DFT results

With r2SCAN+rVV10, we obtain for orthorhombic VAu$_5$BeSb$_3$ (Fmmm, #69) a volume of 19.4 Å³ per atom.
Calculations on trigonal Au$_2$SbI (P$\bar{3}$, #147) with r2SCAN+rVV10 yield a volume of 28.1 Å³ per atom.
With r2SCAN+rVV10, we obtain for Ag5SbPON (P1) a volume of 16.9 Å³ per atom.
Calculations on triclinic Cu$_3$ZnFe$_8$O$_{16}$ (P1, #1) with r2SCAN+U yield a volume of 10.6 Å³ per atom.
Calculations on rhombohedral HfV(BO$_3$)$_2$ (R$\bar{3}$, #148) with r2SCAN+U yield a volume of 10.1 Å³ per atom.
With r2SCAN+rVV10, we obtain for AgSn2Bi3 (P3m1) a volume of 32.1 Å³ per atom.
With r2SCAN+rVV10, we obtain for monoclinic Nb$_2$MoTe$_4$ (P2$_1$/m, #11) a volume of 25.6 Å³ per atom.
Calculations on MnFe2CoPt4 (P4/mmm) with r2SCAN yield a volume of 14.0 Å³ per atom.